First-principles data

Ta10C9 in C2/m, monoclinic, (011)-oriented surface
functional: r2SCAN meta-GGA
work function: 3.66 eV

Mo3Te3S in R-3, rhombohedral
functional: rev-vdW-DF2
average volume per atom: 23.9 A^3/atom